First-principles data

B3LYP-D4/C-PCM with no outer waters gives aqueous [WO2Cl2(OH)(H2O)]⁻ (distorted octahedral, singlet) a shortest tungsten–chlorine bond length of 2.417 angstrom, a maximum W–Cl bond length of 2.585 angstrom, a shortest bond length from W to oxo of 1.731 Å, a longest bond length from W to oxo of 1.736 Å, a W–OH distance of 1.939 angstrom and a bond length R(W–OH₂) of 2.401 angstrom.